Calculated properties

* hexagonal potassium fluorogermanate [#186]: r²SCAN conduction-band effective mass parallel to the ab plane 0.65 m0, electron effective mass along [001] 0.70 m0
* C11H10N4O3S2 [P-1]: r2SCAN+rVV10 electron effective mass along [10−1] 3.0 m0, effective electron mass at 27° to the [101] direction 42 m0
* trigonal NiRuSbO<sub>6</sub> [#163]: r2SCAN+U conduction-band effective mass parallel to the ab plane 2.1 m0, electron effective mass along [001] 14 m0
* trigonal LaScNpO<sub>6</sub> [#163]: r²SCAN conduction-band effective mass parallel to the ab plane 24 m0, electron effective mass along [001] 44 m0
* monoclinic Tl<sub>2</sub>CeTmSe<sub>4</sub> [#10]: r2SCAN+rVV10 m<sub>e</sub>*[010] 4.7 m0, effective electron mass at 2° to the c direction 5.5 m0, m<sub>e</sub>* at 2° from the (100) plane normal 8.0 m0
* YZnF5 [C2/c]: r²SCAN electron effective mass perpendicular to the bc plane 0.57 m0, electron effective mass along [001] 0.60 m0, m<sub>e</sub>*[010] 0.60 m0
* Cs2RbZrOF5 [I4mm]: r²SCAN conduction-band effective mass parallel to the ab plane 0.54 m0, electron effective mass along [001] 0.45 m0
* monoclinic HgNp(PO<sub>4</sub>)<sub>2</sub> [#12]: r²SCAN electron effective mass along a direction 2° from [100] 9.8 m0, m<sub>e</sub>*[010] 21 m0
* trigonal ordered Rb<sub>1.5</sub>K<sub>0.5</sub>LiBi [#156]: r2SCAN+rVV10 conduction-band effective mass parallel to the ab plane 0.12 m0, electron effective mass along [001] 0.17 m0
* monoclinic C<sub>2</sub>H<sub>4</sub>CdCl<sub>2</sub>N<sub>4</sub> [#14]: r2SCAN+rVV10 effective electron mass at 5° to the c direction 1.3 m0, m<sub>e</sub>* at 5° from the (100) plane normal 5.1 m0, m<sub>e</sub>*[010] 6.1 m0
* monoclinic Ag<sub>3</sub>RuBr<sub>2</sub>F<sub>6</sub> [#12]: r²SCAN effective electron mass at 15° to the [101] direction 7.4 m0, m<sub>e</sub>*[010] 16 m0
* trigonal Cs<sub>2</sub>TeF<sub>6</sub> [#164]: r²SCAN conduction-band effective mass parallel to the ab plane 1.7 m0, electron effective mass along [001] 16 m0
* tetragonal NdMnAsO [#129]: r²SCAN conduction-band effective mass parallel to the ab plane 2.7 m0, electron effective mass along [001] 9.2 m0
* Pb3VCl8 [C222]: r2SCAN+U+rVV10 electron effective mass along [001] 0.30 m0, electron effective mass along the a axis 0.38 m0, m<sub>e</sub>*[010] 3.1 m0
* triclinic BaLa<sub>7</sub>Mg<sub>5</sub>Nb<sub>3</sub>O<sub>24</sub> [#1]: r²SCAN electron effective mass at 24° from the normal to the ac plane 4.6 m0, electron effective mass along a direction 47° from the reciprocal axis c* 17 m0, effective electron mass at 40° to the c direction 21 m0
* monoclinic K<sub>2</sub>MnRh<sub>2</sub>S<sub>6</sub> [#12]: r²SCAN m<sub>e</sub>*[010] 2.0 m0, electron effective mass along the a axis 3.6 m0, effective mass of electrons along the ab-plane normal 17 m0